| Crystal | Space group | Case | Functional | Remark | ¹⁷O isotropic hyperfine coupling constant [MHz] | Anisotropic part b of the ¹⁷O hyperfine interaction (A∥ = a_iso + 2b) [MHz] | ¹⁷O CQ [MHz] | Voronoi atomic spin population ρ [electrons] |
|---|---|---|---|---|---|---|---|---|
| baddeleyite (zirconium dioxide) | - | In atom occupying a Zr lattice site (In_Zr), charge +1, spin 1, about C1 symmetry, nucleus: O with 3 Zr at 2.05 to 2.18 Å, 2.7 Å from the atom with the most spin | PBEsol on HSE06 geometries | a lower, rearranged state exists | -3.66 | -8.44 | -1.83 | 0.109 |
| monoclinic HfO2 | P21/c | Ca on Hf's site next to W on Hf's site, charge -1, spin 1/2, about C1 symmetry, nucleus: O with 1 W at 2.14 Å and 3 Hf at 2.16 to 2.26 Å, 2.14 Å from the atom with the most spin | PBEsol on HSE06 geometries | - | -0.64 | -3.77 | -1.97 | 0.034 |